Calculated properties

According to transition-state theory on optB88-vdW//r2SCAN+rVV10, the reaction 2 PC8H18O3* → P2C16H34O5* + H2O* at a full inhibitor layer of octylphosphonic acid (bound by OctPO3H2 → PC8H18O3* + ½ H2; 5.7 per nm²) on clean Ru(0001) surface (surface cell area 1.57 nm²) (remark: r2SCAN+rVV10 missed its lab check on layers' densities and losses; the reference surface relaxed to a lower form; with estimated vibrations) has a k_B T² d ln k_fwd/dT at 250 °C of 1.70 eV, a log10 of the forward rate constant in s⁻¹ at 250 °C of -2.7 and a log10 of forward reaction events per site per second at 250 °C, disregarding the reverse reaction of -2.7.
According to transition-state theory on ωB97M-V//r2SCAN+rVV10, the reaction C7H5O2* + H* → PhCOOH at a full inhibitor layer of benzoic acid (bound by PhCOOH + OH* → C7H5O2* + H2O; 5.0 per nm²) on a-HfO₂ with an OH site density of 6.7 sites/nm² (surface cell area 1.19 nm²) (remark: r2SCAN+rVV10 missed its lab check on layers' densities and losses; one patch of a glass that a learned potential made) has a k_B T² d ln k_fwd/dT at 250 °C of 0.92 eV, a log10 of the forward rate constant in s⁻¹ at 250 °C of 4.7, a log10(k_−1/s⁻¹) for the reverse step at 250 °C of 11.4, an E_a,des of the gaseous product at 250 °C (Arrhenius) of 1.21 eV and a log10 of the rate coefficient for desorption of the gaseous product in s⁻¹ at 250 °C of 7.4.
According to transition-state theory on rev-vdW-DF2//r2SCAN+rVV10, the reaction 2 PC8H18O3* → PC8H18O2* + PC8H17O3* + HO* at a full inhibitor layer of octylphosphonic acid (bound by OctPO3H2 → PC8H18O3* + ½ H2; 5.4 per nm²) on clean Cu(111) surface (surface cell area 1.48 nm²) (remark: r2SCAN+rVV10 missed its lab check on layers' densities and losses; a lower path may exist; other bonds change too; with estimated vibrations) has a k_B T² d ln k_fwd/dT at 250 °C of 2.57 eV, a log10 of the forward rate constant in s⁻¹ at 250 °C of -11.3 and a log10 of forward reaction events per site per second at 250 °C, disregarding the reverse reaction of -11.3.
At the transition-state theory on HSE06-D3(BJ)//r2SCAN+rVV10 level, the reaction BuPO3H2* → BuPO3H2 at a full inhibitor layer of butylphosphonic acid (bound by BuPO3H2 + OH* → PC4H10O3* + H2O; 3.4 per nm²) on Mo native oxide, modeled as a-MoO₃ with 4.1 OH/nm² (surface cell area 1.46 nm²) (remark: r2SCAN+rVV10 missed its lab check on layers' densities and losses; from a constrained structure, not a true saddle; one patch of a glass that a learned potential made; with estimated vibrations) shows a k_B T² d ln k_fwd/dT at 250 °C of 1.16 eV and a log10 of the forward rate constant in s⁻¹ at 250 °C of 2.3.
According to transition-state theory on rev-vdW-DF2//r2SCAN+rVV10, the reaction CH3O3S* → CH3O2S* + O* at a full inhibitor layer of methanesulfonic acid (bound by MeSO3H → CH3SO3* + ½ H2; 5.9 per nm²) on clean Mo(110) surface (surface cell area 1.54 nm²) (remark: r2SCAN+rVV10 missed its lab check on layers' densities and losses; with estimated vibrations) has a k_B T² d ln k_fwd/dT at 250 °C of 1.07 eV, a log10 of the forward rate constant in s⁻¹ at 250 °C of 3.2 and a log10 of forward reaction events per site per second at 250 °C, disregarding the reverse reaction of 3.2.
According to transition-state theory on rev-vdW-DF2//r2SCAN+rVV10, the reaction C4H9S* → C4H9* + S* at a full inhibitor layer of butanethiol (bound by BuSH → C4H9S* + H*; 3.6 per nm²) on bare CoSi₂(111) slab with a Si-Co-Si top trilayer (surface cell area 1.10 nm²) (remark: r2SCAN+rVV10 missed its lab check on layers' densities and losses; with estimated vibrations) has a k_B T² d ln k_fwd/dT at 250 °C of 1.36 eV and a log10 of the forward rate constant in s⁻¹ at 250 °C of 0.5.
At the transition-state theory on r2SCAN+rVV10 level, the reaction C5H9O2* → C5H9O* + O* at a full inhibitor layer of pivalic acid (bound by tBuCOOH → C5H9O2* + ½ H2; 3.9 per nm²) on pristine TiN(100) (surface cell area 1.78 nm²) (remark: this method missed its lab check on layers' densities and losses; with estimated vibrations) shows a k_B T² d ln k_fwd/dT at 250 °C of 1.94 eV, a log10 of the forward Arrhenius prefactor in s⁻¹ at 250 °C of 13.3, a log10 of the forward rate constant in s⁻¹ at 250 °C of -5.3 and a log10 of forward reaction events per site per second at 250 °C, disregarding the reverse reaction of -5.3.
According to transition-state theory on optB88-vdW//r2SCAN+rVV10, the reaction C4H12NOSi* + H* → C4H13NOSi at a full inhibitor layer of bis(dimethylamino)dimethylsilane (bound by SiMe2(NMe2)2 + H* → SiC4H12N* + C2H7N; 1.9 per nm²) on amorphous RuO₂ film on Ru(0001) bearing 3.8 OH/nm² (model of the native oxide on Ru) (surface cell area 1.57 nm²) (remark: r2SCAN+rVV10 missed its lab check on layers' densities and losses; its electronic state is in doubt; one patch of a glass that a learned potential made) has a k_B T² d ln k_fwd/dT at 250 °C of 0.36 eV, a log10 of the forward rate constant in s⁻¹ at 250 °C of 8.0, a log10(k_−1/s⁻¹) for the reverse step at 250 °C of 12.8, an E_a,des of the gaseous product at 250 °C (Arrhenius) of 1.66 eV and a log10 of the rate coefficient for desorption of the gaseous product in s⁻¹ at 250 °C of 5.4.
At the transition-state theory on optB88-vdW//r2SCAN+rVV10 level, the reaction C5H13O3Si* + H* → C5H14O3Si at a full inhibitor layer of trimethoxy(propyl)silane (bound by Si(nPr)(OMe)3 + H* → SiC5H13O2* + CH4O; 2.0 per nm²) on amorphous WO3 with 4.1 OH per nm² (a model of tungsten's native oxide) (1.46 nm² cell) (remark: r2SCAN+rVV10 missed its lab check on layers' densities and losses; one patch of a glass that a learned potential made; the reference surface relaxed to a lower form) shows a k_B T² d ln k_fwd/dT at 250 °C of 1.75 eV, a log10 of the forward rate constant in s⁻¹ at 250 °C of -4.2 and a log10(k_−1/s⁻¹) for the reverse step at 250 °C of 2.2.
According to transition-state theory on optB88-vdW//r2SCAN+rVV10, the reaction C6H17N2Si* → CH2* + C5H15N2Si* at a full inhibitor layer of bis(dimethylamino)dimethylsilane (bound by SiMe2(NMe2)2 → SiC6H17N2* + ½ H2; 1.2 per nm²) on bare Pt(111) (1.67 nm² cell) (remark: r2SCAN+rVV10 missed its lab check on layers' densities and losses; with estimated vibrations) has a k_B T² d ln k_fwd/dT at 250 °C of 1.27 eV, a log10 of the forward rate constant in s⁻¹ at 250 °C of 1.3 and a log10 of forward reaction events per site per second at 250 °C, disregarding the reverse reaction of 1.3.
At the transition-state theory on r2SCAN+rVV10 level, the reaction C3H9Si* → CH3* + C2H6Si* at a full inhibitor layer of (dimethylamino)trimethylsilane (bound by SiMe3(NMe2) → SiC3H9* + C2H6N*; 1.2 per nm²) on (110) face of tungsten with a half monolayer of atomic oxygen adsorbed in threefold hollow positions (2×1 periodicity) (surface cell area 1.70 nm²) (remark: this method missed its lab check on layers' densities and losses; with estimated vibrations) shows a k_B T² d ln k_fwd/dT at 250 °C of 1.85 eV, a log10 of the forward Arrhenius prefactor in s⁻¹ at 250 °C of 12.9, a log10 of the forward rate constant in s⁻¹ at 250 °C of -4.9 and a log10 of forward reaction events per site per second at 250 °C, disregarding the reverse reaction of -4.9.
At the transition-state theory on HSE06-D3(BJ)//r2SCAN+rVV10 level, the reaction C6H11O* + H* → C6H12O at a full inhibitor layer of 3-hexyne (bound by hexyne + H* → C6H11*; 2.8 per nm²) on wurtzite CoO(0001) with 5.7 bridging OH per nm² (a model of cobalt's native oxide) (1.40 nm² cell) (remark: r2SCAN+rVV10 missed its lab check on layers' densities and losses; the saddle may be that of another motion) shows a k_B T² d ln k_fwd/dT at 250 °C of 1.90 eV, a log10 of the forward rate constant in s⁻¹ at 250 °C of -4.7 and a log10(k_−1/s⁻¹) for the reverse step at 250 °C of 11.4.
According to transition-state theory on optB88-vdW//r2SCAN+rVV10, the reaction C7H5O2* + H* → PhCOOH at a full inhibitor layer of benzoic acid (bound by PhCOOH + OH* → C7H5O2* + H2O; 3.4 per nm²) on a-SiO₂ with an OH site density of 4.1 sites/nm² (surface cell area 1.45 nm²) (remark: r2SCAN+rVV10 missed its lab check on layers' densities and losses; an unconfirmed saddle; one patch of a glass that a learned potential made; the slab has a lower form; with estimated vibrations) has a k_B T² d ln k_fwd/dT at 250 °C of 0.79 eV, a log10 of the forward rate constant in s⁻¹ at 250 °C of 5.9 and a log10(k_−1/s⁻¹) for the reverse step at 250 °C of 11.6.